When the (010) surface of SnGeN2 in Ima2 (3.8 Å film) is calculated with SCAN (remark: doubtful: it includes the strain energy of another functional's geometry), the surface energy γ is 1.21 J m⁻².
When a sheet of TiVS2Se2 is calculated with PBEsol, the net magnetic moment μ is 0.09 μ_B/atom.
We ran HSE03 on the (10-10) Pb3S2Se surface in P-3m1 (7.3 Å film) and found that its theoretical direct gap Eg,dir is 1.448 eV.
When the (001) surface of stishovite (SiO2) in P42/mnm (5.4 Å film) is calculated with PBE+D3(BJ) (remark: doubtful: it includes the strain energy of another functional's geometry), the surface energy γ is 1.35 J m⁻². When SiO2 (amorphous) is measured, the mean surface energy is 0.26 J/m² (296 K, total surface energy, anhydrous, heat of solution).
When a tungsten substitutional on niobium in BiNbLi2O6 in R-3 (1 in 4) is calculated with PBE, the theoretical widest DOS gap near the Fermi level EF is 1.230 eV and the theoretical occupied-unoccupied gap is 0.000 eV.
When the (100) tetragonal YOCl surface in P4/nmm (9.8 Å film) is calculated with PBE0@PBE, the theoretical band gap is 6.47 eV.
When the (100) TaTe4 surface in P4/mcc (19.8 Å film) is calculated with PBE, the average nearest-neighbor distance ⟨dNN⟩ is 2.897 Å, the extent of the slab's atomic coordinates along the surface normal is 17.48 Å and the shortest interatomic distance is 2.866 Å.
When C3Si in P-4m2 (under +1% of biaxial strain in the (001) plane) is calculated with GFN1-xTB (tight binding), the theoretical widest DOS gap near the Fermi level EF is 2.155 eV and the theoretical occupied-unoccupied gap is 2.155 eV.
We ran PBE on P substituting for O (2-fold site) in K2Pb2Si2O7 in P-3 (1 in 14) and found that its length of lattice vector a is 5.745 Å, its c-axis length is 8.350 Å, its average bond length at the dopant site (2 nearest neighbors) is 2.348 Å and its volume change per atom is 5.768 %.
When the (010) W3Ge2Si4 surface in C2/m (9.2 Å film) is calculated with RPBE, the workfunction is 4.29 eV.
When Al2ScYN4 in Pmm2 is calculated with PBE, the formation energy is -1.32 eV atom⁻¹.
We ran PBE on the (10-10) Ag2F surface in P-3m1 (5.0 Å film) and found that its workfunction is 5.90 eV.